Calculated properties

| Crystal | Case | Method | Remark | Result |
|---|---|---|---|---|
| aqueous reaction Si(OH)3-NH2 + H2F3⁻ (Si–N scission, SiN_x cluster model) | 3 additional explicit water molecules, 1 M etchant, associative mechanism | ωB97M-V/C-PCM//B3LYP-D4 | this method missed its lab check; ωB97M-V's Si-N barriers are far below those from measured etch rates | Gibbs energy barrier at 25 °C (largest rise from the reactants or any minimum reached first) 22.2 kJ/mol; log10 of the Eyring rate per bond in s⁻¹ (25 °C, 1 mol/L of etchant) 8.9 |
| aqueous cleavage of the Ge-Si bond of Ge(OSiH3)3-SiH3 (a cluster model of SiGe under its native oxide) by HF | microsolvated by 3 additional waters, etchant at 1 mol L⁻¹, second alternative to the lowest-energy path found, associative mechanism | ωB97M-V/C-PCM//B3LYP-D4 | this method missed its lab check; ωB97M-V's barriers for Ge and SiGe are far above those from measured etch rates | Gibbs energy barrier at 25 °C (largest rise from the reactants or any minimum reached first) 204.5 kJ/mol |
| Si–O bond cleavage by aqueous OH⁻ in the low-k organosilicate cluster model Si(CH3)(OH)2-OSiH3 | 3 additional explicit water molecules, 1 M etchant, associative mechanism | PBE0-D3(BJ)/SMD//B3LYP-D4 | this method missed its lab check | Gibbs energy barrier at 25 °C (largest rise from the reactants or any minimum reached first) 69.9 kJ/mol; log10 of the Eyring rate per bond in s⁻¹ (25 °C, 1 mol/L of etchant) 0.6 |
| Si-N bond breaking by H2O (HF-assisted, aqueous, Si3N4 cluster model Si(OH)3-NH2) | 3 additional explicit water molecules, 1 M etchant, associative pathway, not the lowest path found | r2SCAN-D4/SMD//B3LYP-D4 | this method missed its lab check; ωB97M-V's Si-N barriers are far below those from measured etch rates | Gibbs energy barrier at 25 °C (largest rise from the reactants or any minimum reached first) 48.9 kJ/mol |
| Si–O scission in Si(OH)3-OH by HF(aq) | 2 additional explicit water molecules, 1 M etchant, associative pathway, not the lowest path found | r2SCAN-D4/SMD//B3LYP-D4 | this method missed its lab check | Gibbs energy barrier at 25 °C (largest rise from the reactants or any minimum reached first) 62.0 kJ/mol |
| hydrolysis of the Si–N linkage of the Si(OH)2-NH moiety in a ring-shaped silicon nitride model cluster, Si(OH)2NH(SiH2NH)2, in water with H3O⁺ acting as the acid | 3 additional explicit water molecules, 1 M etchant, associative pathway, not the lowest path found | ωB97M-V/SMD//B3LYP-D4 | this method missed its lab check; ωB97M-V's Si-N barriers are far below those from measured etch rates | Gibbs energy barrier at 25 °C (largest rise from the reactants or any minimum reached first) 45.0 kJ/mol |
| acetic acid-induced Ga–As scission in Ga(OH)2(H2O)-AsH2 (a cluster mimicking GaAs) in aqueous medium | pathway with the entering group first bound to the metal, at 1 M etchant with 3 more explicit waters | ωB97M-V/C-PCM//B3LYP-D4 | this method missed its lab check; a lower path may exist; the metal has fewer neighbors than in many solids, so may react far more easily than its film; the metal may hold too few waters; ωB97M-V's barriers on metals are below measured ones | Gibbs energy barrier at 25 °C (largest rise from the reactants or any minimum reached first) 118.3 kJ/mol; log10 of the Eyring rate per bond in s⁻¹ (25 °C, 1 mol/L of etchant) -7.9 |
| Zr–O bond cleavage by F⁻ in the zirconium silicate cluster model Zr(OH)3-OSi(OH)3 in aqueous solution | pathway with the entering group first bound to the metal, at 1 M etchant with 3 more explicit waters | r2SCAN-D4/SMD//B3LYP-D4 | this method missed its lab check; the metal has fewer neighbors than in many solids, so may react far more easily than its film; the metal may hold too few waters; ωB97M-V's barriers on metals are below measured ones; forms with a further bridge, which can be much lower, were left out | Gibbs energy barrier at 25 °C (largest rise from the reactants or any minimum reached first) 44.2 kJ/mol; log10 of the Eyring rate per bond in s⁻¹ (25 °C, 1 mol/L of etchant) 5.1 |